Computed values

a mean-field microkinetic model on r2SCAN+rVV10//rev-vdW-DF2 (worse than guessing on published processes) run on thermal ALD of Ru on Ru(0001) using Ru(tmm)(CO)₃ and HCHO, doses: 10 Pa for 2 s then 100 Pa for 10 s, with 5 s purges, tmm: trimethylenemethane (remark: this model missed its lab check; the model has no sink for the precursor's carbon, so any that stays limits growth; no growth of Ru, with solid C favoured; that may be false, as this functional puts deposition too far uphill) finished: net Ru atom uptake per ALD cycle at 100 °C = 0.016 atoms/nm²
a mean-field microkinetic model on rev-vdW-DF2 (worse than guessing on published processes) run on thermal ALD of RuAl on Al-terminated RuAl(100) from Ru(acac)3, then Al(CH3)2Cl, then H2, doses: 10 Pa for 2 s then 100 Pa for 10 s then 100 Pa for 10 s, with 5 s purges, acac: acetylacetonate (remark: this model missed its lab check; the model has no sink for the precursor's carbon, so any that stays limits growth; saturation is unsure, as dense layers rebuild the surface; no growth of RuAl, with solid Al2O3 favoured; that may be false, as this functional puts deposition too far uphill; not yet steady) finished: net Ru atom uptake per ALD cycle at 200 °C = 0.014 atoms/nm²